Simulation summary

r2SCAN meta-GGA predicts that an O atom (neighbours Ga at 1.82 Å (which has 4 O), In at 2.10 Å (4 O), In at 2.23 Å (5 O); 3.16 Å from the defect) at an O vacancy (charge +2; the missing O was bonded to 1 In and 2 Zn; nearest metals In at 2.3 Å, Zn at 2.5 Å, Zn at 2.8 Å, Ga at 3.2 Å and Ga at 3.4 Å) in amorphous InGaZnO4 of low density (4.75 g/cm³) (remark: not checked against measurements; a learned potential made the glass; without the cell's charged background, about 0.2 eV higher per unit of positive charge; with the core hole its sign may differ) has an initial-state O 1s binding-energy shift (relative to its element's mean in the defect-free film) of 0.60 eV and an initial-state O 1s binding-energy shift (relative to the same atom without the defect) of 1.10 eV.
PBE0-D3(BJ)/SMD//B3LYP-D4 with no outer waters predicts that the aqueous conversion of [Bi(C2H3N3)(OH)(H2O)4]²⁺ (pentagonal pyramidal, singlet, ligand bound by 1 ring N, protonated at ring N) to [Bi(C2H3N3)(OH)(H2O)5]²⁺ (pentagonal bipyramidal, singlet, ligand bound by 1 ring N, protonated at ring N) (balanced by liquid water; ligand, in any protonation state: 1,2,4-triazole) (remark: not checked against measurements) has a standard Gibbs energy change at 25 °C of 19.1 kJ/mol.
r2SCAN+rVV10 predicts that a C atom (bonded to 3 H and C) of intact adsorbed HexSH on bare TiN(100) surface (coverage 0.86 per nm²) has a bond length C-H of 1.09 Å, a bond length C-C of 1.52 Å and a height above the adsorbate-free surface's top heavy atom of 3.5 Å.
LAK predicts that orthorhombic YCoGe₂ in Cmcm, #63 (r2SCAN structure, axes c < a < b) has a ballistic conductance per area (across the (001) plane) of 0.699 ×10¹⁵ S/m², a ballistic conductance per area (across the (100) plane) of 0.596 ×10¹⁵ S/m², a ballistic conductance per area (across the (010) plane) of 0.296 ×10¹⁵ S/m², a ballistic conductance per area (across the (110) plane) of 0.585 ×10¹⁵ S/m², a ballistic conductance per area (across the (101) plane) of 0.652 ×10¹⁵ S/m² and a ballistic conductance per area (across the (011) plane) of 0.683 ×10¹⁵ S/m².